| Compound | Space group | Case | Functional | Result | expt. |
|---|---|---|---|---|---|
| B2PN | P-4m2 | on the lattice of B2AsN | PET-OMAD-S (machine-learned potential) | lowest optical phonon at the zone centre (negative if imaginary) 390.5 cm⁻¹ | - |
| Zn2SSe | P3m1 | +1.5% uniaxial strain along [11-20], other dimensions held | DFT-PBE | lowest optical phonon at the zone centre (negative if imaginary) 64.08 cm⁻¹ | - |
| A15 Nb3Si | Pm-3n | at 6 GPa | DFT-PBEsol | lowest optical phonon at the zone centre (negative if imaginary) 26.40 cm⁻¹ | - |
| L10 NiFe | P4/mmm | +3% biaxial strain in the (100) plane | EAM (force field) | lowest optical phonon at the zone centre (negative if imaginary) 171.0 cm⁻¹ | - |
| tetragonal Lu1 Nb1 O8 Si2 | I-4m2 | - | MACE-MPA-0 (machine-learned potential) | lowest optical phonon at the zone centre (negative if imaginary) 136.2 cm⁻¹ | - |
| cubic Mg1 Mn4 O8 | F-43m | - | MACE-MPA-0 (machine-learned potential) | lowest optical phonon at the zone centre (negative if imaginary) -294.5 cm⁻¹ | - |
| trigonal Al1 Ga3 In2 Sb6 | P3m1 | - | SevenNet-0 (machine-learned potential) | lowest optical phonon at the zone centre (negative if imaginary) 22.34 cm⁻¹ | - |
| w-BN | P63mc | +0.8% biaxial strain parallel to (10-10) | r²SCAN+D3(BJ)-ATM | lowest optical phonon at the zone centre (negative if imaginary) 485.2 cm⁻¹; mean electronic relative permittivity 4.474 | unstrained BN (zincblende, F-43m): electronic permittivity 4.46 (300 K) |
| monoclinic Pd1 S4 Zr1 | P2/m | +2.4% biaxial strain in (100), no Poisson relaxation | rVV10 | lowest optical phonon at the zone centre (negative if imaginary) -74.49 cm⁻¹ | - |
| tetragonal Ba2 O4 Ti1 | I4/mmm | - | DFT-PBE | lowest optical phonon at the zone centre (negative if imaginary) -168.5 cm⁻¹; mean electronic relative permittivity 5.188 | - |
| tetragonal In1 S1 | I4/mcm | - | DFT-PBEsol | lowest optical phonon at the zone centre (negative if imaginary) -43.93 cm⁻¹ | - |
| orthorhombic ordered Cd0.25Hg0.75S0.25Te0.75 | Pmm2 | - | DFT-PBE | lowest optical phonon at the zone centre (negative if imaginary) 15.69 cm⁻¹ | - |